Computed values

an O vacancy with added H near the interface of amorphous SiO2 on β-Ga2O3(-201) (1.0 Å into the β-Ga2O3 from interface 1) was studied in hybrid DFT (HSE06) (remark: one site in one model; this method missed its lab check), where its A_iso(69Ga) of the atom with the highest spin population, q = 0 equals 5907.1 MHz.